DFT results

At the scalar-relativistic MP2 level, an isolated pair of neutral Br and Sr atoms (lowest electronic state found, relative to the separate atoms) (remark: not checked against measurements) shows a V(r = 2.4 Å) of -3.187 eV.
At the scalar-relativistic PBE0 level, a single gas-phase pair of neutral Cr and I atoms (lowest electronic state found, relative to the separate atoms) (remark: not checked against measurements) shows a V(r = 0.3 Å) of 8057.8 eV, a V(r = 0.35 Å) of 5447.6 eV, a V(r = 0.4 Å) of 3832.6 eV, a V(r = 0.45 Å) of 2776.3 eV, a V(r = 0.5 Å) of 2025.6 eV and a V(r = 0.6 Å) of 1097.4 eV.
According to scalar-relativistic LDA, a single gas-phase pair of neutral Ne and Al atoms (lowest electronic state found, relative to the separate atoms) (remark: not checked against measurements; the basis may hold a barely bound electron too tightly) has a V(r = 0.125 Å) of 6862.8 eV.
According to scalar-relativistic MP2, a single gas-phase pair of neutral He and Cs atoms (lowest electronic state found, relative to the separate atoms) (remark: not checked against measurements; less sure, as one determinant describes the pair poorly) has a V(r = 0.1 Å) of 7346.2 eV.
At the scalar-relativistic LDA level, a single gas-phase pair of neutral W and Ir atoms (lowest electronic state found, relative to the separate atoms) (remark: not checked against measurements) shows a V(r = 0.45 Å) of 7489.4 eV, a V(r = 0.5 Å) of 5263.6 eV, a V(r = 0.6 Å) of 2652.3 eV, a V(r = 0.7 Å) of 1441.3 eV, a V(r = 0.8 Å) of 816.8 eV and a V(r = 0.9 Å) of 474.6 eV.
At the scalar-relativistic ωB97M-V level, a single gas-phase pair of neutral Ne and S atoms (lowest electronic state found, relative to the separate atoms) (remark: not checked against measurements) shows a V(r = 2.4 Å) of 0.268 eV, a V(r = 2.6 Å) of 0.115 eV and a V(r = 2.8 Å) of 0.044 eV.
At the scalar-relativistic MP2 level, a single gas-phase pair of neutral S and Y atoms (lowest electronic state found, relative to the separate atoms) (remark: not checked against measurements) shows a V(r = 1.1 Å) of 78.28 eV, a V(r = 1.3 Å) of 33.25 eV, a V(r = 1.4 Å) of 21.03 eV, a V(r = 1.5 Å) of 12.49 eV, a V(r = 1.6 Å) of 6.244 eV and a V(r = 1.8 Å) of -1.130 eV.
At the scalar-relativistic r2SCAN level, a single gas-phase pair of neutral Ar and Se atoms (lowest electronic state found, relative to the separate atoms) (remark: not checked against measurements) shows a V(r = 0.2 Å) of 11288.1 eV, a V(r = 0.25 Å) of 6906.8 eV, a V(r = 0.3 Å) of 4481.1 eV, a V(r = 0.35 Å) of 3073.0 eV, a V(r = 0.4 Å) of 2209.7 eV and a V(r = 0.45 Å) of 1626.0 eV.
According to scalar-relativistic ωB97M-V, an isolated pair of neutral Pd atoms (lowest electronic state found, relative to the separate atoms) (remark: not checked against measurements) has a V(r = 1.4 Å) of 36.80 eV, a V(r = 1.5 Å) of 23.24 eV, a V(r = 1.6 Å) of 14.59 eV, a V(r = 1.8 Å) of 5.675 eV, a V(r = 2 Å) of 1.948 eV and a V(r = 2.2 Å) of 0.268 eV.
At the scalar-relativistic LDA level, an isolated pair of neutral Ne and Re atoms (lowest electronic state found, relative to the separate atoms) (remark: not checked against measurements; lacks spin-orbit coupling, which matters here) shows a V(r = 0.9 Å) of 121.9 eV, a V(r = 1 Å) of 77.39 eV, a V(r = 1.1 Å) of 49.53 eV, a V(r = 1.2 Å) of 31.92 eV, a V(r = 1.3 Å) of 20.44 eV and a V(r = 1.4 Å) of 13.10 eV.
At the scalar-relativistic ωB97M-V level, an isolated pair of neutral Co and Lu atoms (lowest electronic state found, relative to the separate atoms) (remark: not checked against measurements) shows a V(r = 0.7 Å) of 669.1 eV, a V(r = 0.8 Å) of 368.0 eV, a V(r = 0.9 Å) of 208.7 eV, a V(r = 1 Å) of 121.5 eV, a V(r = 1.1 Å) of 71.55 eV and a V(r = 1.2 Å) of 41.80 eV.
According to scalar-relativistic Hartree-Fock, an isolated pair of neutral Ga and Te atoms (lowest electronic state found, relative to the separate atoms) (remark: not checked against measurements) has a V(r = 1.4 Å) of 31.12 eV, a V(r = 1.5 Å) of 20.24 eV, a V(r = 1.6 Å) of 12.84 eV, a V(r = 1.8 Å) of 4.316 eV, a V(r = 2 Å) of 0.501 eV and a V(r = 2.2 Å) of -0.969 eV.
According to scalar-relativistic r2SCAN, a single gas-phase pair of neutral N and Zn atoms (lowest electronic state found, relative to the separate atoms) (remark: not checked against measurements) has a V(r = 0.9 Å) of 47.54 eV, a V(r = 1 Å) of 29.38 eV, a V(r = 1.1 Å) of 17.67 eV, a V(r = 1.2 Å) of 10.27 eV, a V(r = 1.3 Å) of 5.715 eV and a V(r = 1.4 Å) of 2.993 eV.
According to scalar-relativistic r2SCAN, a single gas-phase pair of neutral Co and Ni atoms (lowest electronic state found, relative to the separate atoms) (remark: not checked against measurements) has a V(r = 0.25 Å) of 8058.6 eV, a V(r = 0.3 Å) of 5208.5 eV, a V(r = 0.35 Å) of 3553.5 eV, a V(r = 0.4 Å) of 2475.0 eV, a V(r = 0.45 Å) of 1691.0 eV and a V(r = 0.5 Å) of 1176.6 eV.
At the scalar-relativistic Hartree-Fock level, a single gas-phase pair of neutral Ge and Ba atoms (lowest electronic state found, relative to the separate atoms) (remark: not checked against measurements) shows a V(r = 0.7 Å) of 857.1 eV, a V(r = 0.8 Å) of 520.9 eV, a V(r = 0.9 Å) of 323.5 eV, a V(r = 1 Å) of 209.6 eV, a V(r = 1.1 Å) of 141.0 eV and a V(r = 1.2 Å) of 96.87 eV.
At the scalar-relativistic MP2 level, a single gas-phase pair of neutral In and Ba atoms (lowest electronic state found, relative to the separate atoms) (remark: not checked against measurements) shows a V(r = 1.6 Å) of 32.13 eV, a V(r = 1.8 Å) of 16.34 eV, a V(r = 2 Å) of 8.332 eV, a V(r = 2.2 Å) of 4.216 eV, a V(r = 2.4 Å) of 1.903 eV and a V(r = 2.6 Å) of 0.605 eV.